{"compound": "amorphous InGaZnO4", "system": "O atom (bonded to 2 In and 2 Zn at 1.98 to 2.20 Å), defect-free, quenched sample 4", "method": "LAK on r²SCAN geometries", "remark": "such values missed their lab check; a learned potential made the glass", "¹⁷O QCC (C_Q) [MHz]": -1.85}